Q: What does PBEsol at r2SCAN's lattice give for interstitial H in wurtzite AlN [P63mc] (charge +1, C3v symmetry, local vibrational mode: the only one, mainly a stretch of N-H)?
A: The harmonic vibrational frequency is 3457 1/cm.

Q: What does ωB97M-V//ωB97X-D3(BJ) give for the gas-phase dissociation Hf(NHMe)(OMe)3⁻ → Hf(NHMe)(OMe)2 + OCH3⁻ (remark: not checked against measurements; the ion is at best metastable)?
A: The energy change on dissociation at 0 K is 2.99 eV.

Task: estimate the CCSD(T)//ωB97X-D3(BJ) result for the ScCl₂⁻ + H dissociation channel of electron attachment to an isolated ScHCl₂ molecule (remark: not checked against measurements; spin-contaminated).
Answer: minimum energy thermochemically required for the reaction at 0 K 1.51 eV

Task: estimate the CCSD(T)//ωB97X-D3(BJ) result for the gas-phase dissociative ionization e⁻ + AsH(vinyl) → AsH⁺ + C2H3 + 2 e⁻ (remark: not checked against measurements).
Answer: minimum energy thermochemically required for the reaction at 0 K 12.49 eV

Q: What does r2SCAN+rVV10 give for the etch step Cl2(g) → Cl (held as an anion, near the surface but with no covalent bond to it) + Cl (on the site's own Si and its neighbour Ge), with the surface's Si-Ge (the named bond) parted (the first reaction of Cl2 near the Si-Ge dimer bond of (*Ge)(*GeCl)(*Si)SiCl) on Si₀.₅Ge₀.₅(100) (2×1) reconstruction with one Cl on each atom of the dimers (1.22 nm² supercell) (remark: one random arrangement of the alloy)?
A: The Cl-Cl distance at the transition state, a bond that the reaction breaks is 2.12 Å and the lower limit of the imaginary vibrational frequency at the transition state is 81 1/cm.

Task: estimate the HSE06 ΔSCF on r2SCAN+rVV10 geometries result for a surface N atom (bonded to 2 Si, and to Si of the adsorbate; 0.1 Å below the adsorbate-free surface's top heavy atom) beside reacted SiMe3Cl (split into C3H8Si (on N and Si), H (on N) and Cl (on Si)) on pristine (0001) facet of β-phase Si₃N₄ (adsorbed at an areal density of 0.67/nm²) (remark: its lab check passed, but had no case like this; the surface is metastable, as it has a lower form; other products may be lower).
Answer: N 1s core ionization energy (relative to the vacuum level of the surface with no adsorbate, calibrated using one experimental peak) 403.00 eV and N 1s CLS relative to the substrate component 0.34 eV

Q: What does DFT (r2SCAN) give for wurtzite-type Al₀.₇₅Sc₀.₂₅N with yttrium substituted on 8.33% of the cation sites (zero stress, one Al₃₂Sc₁₂Y₄N₄₈ special quasirandom structure (SQS))?
A: The v_L along c at constant D is 8.71 km/s.

Q: What does r2SCAN+rVV10 give for the reaction Zr(CH3)2* + F* + Al(CH3)3(g) → Zr(CH3)3* + AlF(CH3)2(g) at a top Zr atom (originally bonded to 6 F) on β-ZrF₄ (100) surface (1.54 nm² supercell) (remark: not checked against measurements)?
A: The ligand uptake energy (negative = exothermic) is 0.96 eV.

Task: estimate the RPBE//rev-vdW-DF2 result for the reaction CH₂* → CH* + H* on Ru/Si-terminated CsCl-type RuSi(110).
Answer: activation energy (E_a) relative to the adsorbed reactant state 0.28 eV

Q: What does r2SCAN ΔSCF on r2SCAN+rVV10 geometries give for a surface Cu atom (bonded to 9 Cu, and to Mo of the adsorbate; level with the adsorbate-free surface's top heavy atom) beside the adsorbed product of the step MoO2Cl2 → MoO2Cl* + Cl* on uncovered (111) face of copper (adsorbed at an areal density of 1.14/nm²) (remark: its lab check passed, but had no case like this; the product may have lower forms)?
A: The E_B(Cu 2p3/2) (E_F = 0, calibrated to one experimental line) is 933.01 eV, the Cu 2p3/2 CLS relative to the substrate component is 0.20 eV, the Cu 2p3/2 initial-state shift vs. the substrate line is 0.46 eV and the core-hole screening contribution to the Cu 2p3/2 BE shift relative to the substrate signal is -0.26 eV.

Q: What does DFT (PBEsol) give for YCd₃ [Cmcm, #63] (r2SCAN-relaxed structure, c < a < b)?
A: The specific Sharvin conductance, (001) plane is 0.559 ×10¹⁵ S/m², the specific Sharvin conductance, (100) plane is 0.415 ×10¹⁵ S/m², the specific Sharvin conductance, (010) plane is 0.430 ×10¹⁵ S/m², the specific Sharvin conductance, (110) plane is 0.420 ×10¹⁵ S/m², the specific Sharvin conductance, (101) plane is 0.528 ×10¹⁵ S/m² and the specific Sharvin conductance, (011) plane is 0.549 ×10¹⁵ S/m².

Task: estimate the transition-state theory on RPBE//r2SCAN+rVV10 result for the etch step (*Si)2(*SiF)SiF + HF(g) → (*Si)2SiF2 + *SiHF (HF breaking the Si-Si dimer bond; biaxially strained by +2%) on Si(100)-(2×1), with one F on each dimer atom (1.23 nm² cell) (remark: r2SCAN+rVV10 missed its lab check on barriers).
Answer: log10 of the reaction rate per free site in s⁻¹ from the gas phase at 1 Torr and 25 °C -21.2, log10 of the reaction rate per free site in s⁻¹ from the gas phase at 1 Torr and 250 °C -10.7 and log10 of the reaction rate per free site in s⁻¹ from the gas phase at 1 Torr and 600 °C -5.1

Task: estimate the PBEsol on HSE06 geometries result for interstitial N next to interstitial O in 4H-SiC [P63mc] (4H polytype, charge +2, spin 1/2, about Cs symmetry, nucleus: C with 4 Si at 1.77 to 1.91 Å, 2.78 Å from the atom with the most spin, mean of 2 alike).
Answer: isotropic HFCC for ¹³C 18.2 MHz, dipolar ¹³C hyperfine coupling constant T (A∥ = a_iso + 2T) 2.63 MHz and site spin magnetisation (Voronoi-cell integration) 0.026 electrons

Task: estimate the r2SCAN-D4//ωB97X-D3(BJ) result for the gas-phase ion-pair formation e⁻ + Mo(EtCp)2H → Mo(EtCp)2⁺ + H⁻ + e⁻ (remark: not checked against measurements).
Answer: minimum energy thermochemically required for the reaction at 0 K 7.62 eV

Task: estimate the LDA + Landauer transport result for a junction of two B20-phase CoSi(001) electrodes separated by a layer of O with an areal density of 7.8 atoms nm⁻² (stack order bottom → top, close-packed rows ∥) (remark: the same calculation in r2SCAN missed its lab check on sharp joins of pure metals; an idealized interface; sensitive to the cell, as the crystal has few channels; its magnetic state is unsure; a lower structure may exist).
Answer: area-normalized resistance 29.9 fΩ m², average electron reflection coefficient 70.0 % and area-normalised Landauer conductance, G/A 0.02341 ×10¹⁵ S/m²

Q: What does ωB97X-D3(BJ) give for the gas-phase protonolysis TS for Ga(C₂H₅)₃ + CH₃OH → Ga(C₂H₅)₂(CH₃O) + C₂H₆ (singlet reaction channel)?
A: The imaginary-mode wavenumber (magnitude) is 1379 1/cm, the Ga–H bond length (additional bond between the reactants) is 1.85 Å, the Mayer bond order (MBO) of the additional Ga–H bond linking the reactants is 0.12 and the Hirshfeld fragment charge (first reactant) is 0.05 e.